rev-vdW-DF2 predicts that hafnium zirconium vanadium selenide (HfZrVSe₆) (R3) has a spin polarisation near the Fermi level of 66.12 % and a largest spin moment on one atom of 1.232 μB.
r²SCAN predicts that the (110) face of Eu-Hg compound EuHg (Pm-3m) (8.1 Å film) has a spin polarisation near the Fermi level of 22.97 % and a largest spin moment on one atom of 7.038 μB.
GAM predicts that a (001) film of Ir2O2F3 (about 11 Å thick (on the ordered crystal's own axes), with Br for the outermost F) has a spin polarisation near the Fermi level of 7.65 % and a largest spin moment on one atom of 0.855 μB.
r²SCAN+rVV10 predicts that CsMnVCl6 (P312) has a spin polarisation near the Fermi level of 100 % and a largest spin moment on one atom of 4.502 μB.